Calculated properties

- an O vacancy with added Cl near the interface of amorphous Al2O3 on bixbyite In2O3(001), 5.2 Å into the amorphous Al2O3 from interface 1: DFT-HSE06 (remark: one site in one model; the defect moves or rebonds away from this site; not checked against measurements) energy released on binding a free Cl atom, with the defect in charge state +1 both before and after 3.22 eV, energy released on binding a free Cl atom with the Fermi level at the bottom of the conduction band of bixbyite In2O3 3.22 eV